At the PBEsol level, Sn3Ge3N8 in Pm shows a theoretical largest spacing between adjacent energy levels near the Fermi level of 0.774 eV and a theoretical gap between the highest occupied and lowest unoccupied levels of 0.774 eV.
According to r2SCAN, Li2CuAgS2 in P-4m2 has an average volume per atom of 16.1 Å3/atom.
At the EAM (force field) level, orthorhombic intermetallic Mo₂WAl in Imm2 shows a polycrystalline shear modulus in the Voigt-Reuss-Hill approximation of 85.03 GPa, a Young's modulus E in the Hill approximation of 223.4 GPa, a maximum phonon frequency at Γ (simulation cell) of 320.2 1/cm, a Mo₃Al–W₃Al mixing energy (Immm endmembers as reference) of -7.626 meV per atom, a Poisson's ratio (Voigt–Reuss–Hill average) of 0.314 and a speed of sound (longitudinal, polycrystalline) of 5.510 km/s.
According to PBE, a (010) slab of monoclinic Ge3 S2 Se1 Sn3 Te3 in Cm (6.2 Å thick layer) has a valence band maximum below the vacuum level of 4.46 eV.
According to r2SCAN, a (111) slab of cubic CdF₂ (9.5 Å thick layer) has a surface energy σ of 0.48 J m-2.
At the HSE06 level, orthorhombic tin silicide (Sn₃Si) in Fmm2 shows a theoretical VBM–CBM gap of 0.17 eV.
At the r2SCAN level, a (010) slab of orthorhombic intermetallic VSn₂ in Fddd (4.7 Å thick layer) shows a surface energy σ of 0.96 J m-2.
According to PBEsol, hexagonal YPdAl has a ΔH_f of -0.88 eV/atom.
According to HSE06@PBE, scotlandite (PbSO₃) has a theoretical direct band gap of 4.375 eV.
At the r2SCAN+D3(BJ) level, CuAl3 in P4/mmm shows a density of electronic states g(E) within roughly 0.4 eV on either side of the Fermi level of 0.324 states/eV per atom.
At the PBE+D3(BJ) level, a free-standing 2D crystal of trigonal Si1 Te2 in P3̄m1 (2 ML) shows a density of electronic states g(E) within roughly 0.2 eV on either side of the Fermi level of 0.469 states/eV per atom.
According to PBE, neutral interstitial selenium in trigonal S5 Se1 Zn6 in P3m1 (36-atom host supercell, chemical potentials taken from the elemental phases) has an E_f of 2.68 eV.